- Cu4ZnFeGe2S8 (Amm2): r²SCAN average volume per atom 18 Å3/atom
- K1 P3 Zn4 (No. 166): HSE06 theoretical smallest direct gap 1.42 eV
- CsScI3 (P63/mmc): r2SCAN+rVV10 average volume per atom 39 Å3/atom
- Ba1 Ge1 O1 S2 (No. 40): r2SCAN+rVV10 E_form -1.8 eV atom⁻¹
- Fe1 Ru1 Si2 (No. 225): r²SCAN average volume per atom 11 Å3/atom
- Li5Tc3O13 (P21), start: r²SCAN: G0W0 from r2SCAN minimum direct band gap Eg (G0W0 on r2SCAN) 3.00 eV, ΔEg (direct minus fundamental, G0W0 from r²SCAN) 0.02 eV
- barium thiosilicate (No. 40): r²SCAN magnetization M 0.0 Bohr magnetons per atom
- Ba2 Mg3 Pt1 Zn4 (No. 25): r²SCAN magnetization M 0.0 Bohr magnetons per atom
- BaBeI4 (P4/nbm): DD-r2SCANH with spin-orbit coupling theoretical E_gap 5.0 eV
- hexagonal GST (No. 164): r2SCAN+D4 crystallographic density Dx 6.28 g/cm³, decomposition energy (negative if stable) 27 meV/atom [expt.: density = 6.35 g/cm³ (trigonal, single crystal, X-ray density)]
- Ga4SeS5 (Pmm2), gap: HSE06, wavelength: 589, thickness: 500: r2SCAN+rVV10 with independent particles and HSE06's gap spread in the absorption edge across light polarizations 1.37 eV, linear absorption coefficient at a wavelength of 589 nm 0.35 per μm, theoretical maximum solar cell efficiency for a film 500 nm thick 11.3 %, high-frequency dielectric constant ε∞ in the independent-particle approximation 5.86
- S2 U1 Y1 (No. 166): r²SCAN crystallographic density Dx 7.54 g/cm³, decomposition energy (negative if stable) 3 meV/atom, cohesive energy of the solid 5.88 eV atom⁻¹, N(EF) 0.61 per eV per atom